DFT results

| crystal | space group | case | theory | remark | surface energy [J/m²] |
|---|---|---|---|---|---|
| TbCuGe | P63mc | (11-20) surface, 4.2 Å film | PBEsol | - | 1.55 |
| Na4Se4Sn | P-421c, No. 114 | (001) face, 3.6 Å film | r2SCAN | - | 0.32 |
| orthorhombic CaO3V | - | (100) face, 8.0 Å film | r2SCAN+D3(BJ) | doubtful: it includes the strain energy of another functional's geometry | 1.29 |
| OSn | P212121, No. 19 | (010) face, 10.9 Å film | r2SCAN+D3(BJ)-ATM | - | 0.64 |